Simulation summary

1. Cl diffusion along the coincidence interface of Mo(110) with Ti-terminated TiN(111), matched at 14:13 surface cells, rotated by 0.8°, TiN strained by 0.2% and -2.7%: DFT (r2SCAN) (remark: this method missed its lab check; an idealized interface) migration barrier of the Cl interstitial or interstitialcy (along [-111]) 2.19 eV, migration barrier of the Cl interstitial or interstitialcy (along [1-12]) 2.19 eV